Calculated properties

WC run on Nb2Pd9Sb (P4/mmm, #123), C_{i}×, 24-atom host supercell, chemical potentials taken from the elemental phases (remark: doubtful: it includes the strain energy of another functional's geometry) finished: formation energy = 1.53 eV